## Ga vacancy near the Al2O3/As-terminated In0.5Ga0.5As(001) interface, d = 5.4 Å from interface 1 on the In0.5Ga0.5As side, upper In0.5Ga0.5As (001) face with As termination contacting Al2O3, 4×As coordination
DFT-HSE06 results
remark: one site in one model; one charge is only metastable; the defect moves or rebonds away from this site; this method missed its lab check
E_t − E_v (+3/+1), In0.5Ga0.5As: -0.10 eV
CTL (+3/+1) depth below the In0.5Ga0.5As CBM: 0.62 eV
thermodynamic charge-state transition energy (+3/+1) measured from the valence band top of amorphous Al2O3: 3.97 eV
E_CBM(a-Al2O3) − ε(+3/+1): 1.47 eV
E_t − E_v (+2/+1), In0.5Ga0.5As: -0.31 eV
CTL (+2/+1) depth below the In0.5Ga0.5As CBM: 0.83 eV